Computed values

formula	space group	system	functional	remark	result
Ca1 Mn1 Si1	P4/nmm	-	revPBE	-	computed band gap 0.00 eV
Cl2 F2 Pb1 Sn1	P4mm	-	LDA	-	m_e* 0.40 m_0
Ba1 O6 Sr1 Zr2	Cmmm	-	PBEsol	-	ΔE_f -3.38 eV atom⁻¹
ordered Ge₀.₆₂₅Si₀.₃₇₅	Cm	+4.5% uniaxial deformation along [100], cell otherwise fixed	GFN1-xTB (tight binding)	doubtful: the gap is so narrow that the bands may be crossed or inverted	computed band gap 0.06 eV